DFT results

| compound | symmetry | system | theory | result |
|---|---|---|---|---|
| MnLi$_{2}$GeSe$_{4}$ | I-42m | magnetic moments in a 120° spiral | GGA-PBEsol | mean NN distance 2.423 angstrom |
| GaCoFeRu | P-42m | - | HSE | mean density of states in a window of roughly ±0.4 eV centred on E$_{F}$ 0.320 states/eV per atom; DOS spin polarization near E$_{F}$ -19.37 %; maximum local spin moment 3.331 μ_B |
| SnLu$_{2}$O | P4/nmm | uniaxial [110] strain of +1.5% | SevenNet-l3i5 (machine-learned potential) | ΔE vs. the undeformed cell 2.225 meV/atom; uniaxial stress (+ tensile, − compressive) 2.306 GPa |
| AuScBaTe$_{3}$ | Cmcm | - | PET-OMat-S+D3(BJ) (machine-learned potential) | compression modulus 42 GPa |